DFT results

1. the reaction Al(CH3)2Cl* → Al(CH3)2* + Cl* on Al/Sc-terminated Al3Sc(111) precovered with 10.3 Sc per nm², 1.16 nm² cell: harmonic transition-state theory on RPBE//rev-vdW-DF2 (remark: no saddle was found on the path; may be too fast, as any rise to the separated fragments isn't counted) log10 of the reactive sticking probability at 300 °C 0.0